DFT results

Formula, Space group, Case, Functional, Largest spin moment on one atom [μB], Energy relative to the parallel start [meV per Cr atom]
rhombohedral Cr3Cu2SbSe8, R-3m, magnetic moments in a 120° arrangement, GGA-PBEsol, 2.676, 54.62